Simulation summary

Calculations on an O vacancy near the nitrided SiO2/4H-SiC interface (polar faces) (0.4 Å into the amorphous SiO2 from interface 1, the Si face, (0001), of 4H-SiC against nitrided SiO2, total charge 0, reaction: Si-Si + NH3 → Si-NH2 + H-Si) with RPBE (remark: one path at one site in one model; an end point may not be fully relaxed; may include a change elsewhere in the stack; not checked against measurements) yield a ΔETS vs. neutral site + NH3(g) of 1.44 eV and an EFS relative to neutral site + NH3(g) of 0.35 eV.

Calculations on an ordinary Si-Si bond in the interfacial region of SiO2 on relaxed Si0.25Ge0.75(001) (0.7 Å into the Si0.25Ge0.75 from interface 2, total charge 0, reaction: Si-Si + NH3 → Si-NH2 + H-Si) with r2SCAN (remark: one path at one site in one model; an end point may not be fully relaxed; not checked against measurements) yield a ΔETS vs. neutral site + NH3(g) of 2.34 eV and an EFS relative to neutral site + NH3(g) of 0.23 eV.